First-principles data

r²SCAN gives Si: silicon with 1 C, 2 O and 1 H added, and 1 Si removed, structure 57a550 an energy referenced to the starting point of 0.00 eV.